Computed values

Crystal  Symmetry  System  Method  Remark  Result
alpha-alumina  No. 167  C-C pair (C<sub>O</sub>–C<sub>O</sub>), 0 charge state, S = 1, near-C1 symmetry  DFT-HSE06  -  N↑ − N↓ summed over all Al atoms 0.44 electrons; N↑ − N↓ summed over all C atoms 1.30 electrons; N↑ − N↓ summed over all O atoms 0.26 electrons
wurtzite aluminum nitride  No. 186  Hf-Si pair (Hf<sub>Al</sub>–Si<sub>Al</sub>), charge state +1, total spin 1/2, approximate point group C1  DFT-HSE06  sensitive to the k-mesh  N↑ − N↓ summed over all Al atoms 0.22 electrons; N↑ − N↓ summed over all Hf atoms 0.49 electrons; N↑ − N↓ summed over all N atoms 0.27 electrons; N↑ − N↓ summed over all Si atoms 0.02 electrons